{"compound": "monoclinic Cu1 F1 Mn1 O3", "space_group": "C2/m", "method": "r²SCAN, with a whole hole", "remark": "may be 1 to 2 eV off in a magnet with no gap", "photon energy of the first O K-edge NEXAFS peak (FCH) [eV]": 529.97, "first inflection point of the O K-edge with a full core hole [eV]": 528.3, "photon energy of the most intense O 1s NEXAFS resonance with a full core hole [eV]": 530.0}